Compound	Case	Functional	Remark	Result
cleavage by aqueous HCl of the Hf–N bond in a Hf(OH)3-NH2 cluster modeling the oxidized surface of hafnium nitride	reactants plus 3 explicit H2O, preformed etchant complex conc. 1 M, incoming group attaches to the metal first	r²SCAN-D4/SMD//B3LYP-D4	this method missed its lab check; includes the metal's uptake of water; the metal may hold too few waters	reactant-complex free energy at 25 °C, referenced to the free reactants -156.5 kJ mol⁻¹; relative Gibbs energy of TS1 (Hf-Cl formation, 25 °C, separated reactants taken as zero) -115.3 kJ mol⁻¹; G_rel of the intermediate after coordination of a new non-water ligand to the metal and before bond cleavage (25 °C, reference: separated reactants) -152.3 kJ mol⁻¹; Gibbs free energy of TS2 (Hf–N bond cleavage with H transfer) relative to the separated reactants at 25 °C -96.4 kJ mol⁻¹; G_rel of the product complex (25 °C, reference: infinitely separated reactants) -153.7 kJ mol⁻¹
bare wurtzite ZnO(10-10)	reaction Zn* + AlCl3(g) → [1 Al in Zn's place, with 1 Cl adsorbed]* + ZnCl2(g) at a top Zn atom (originally bonded to 3 O), 1.34 nm² cell	HSE06-D3(BJ)//r²SCAN+rVV10	not checked against measurements	energy of reaction for the conversion -2.59 eV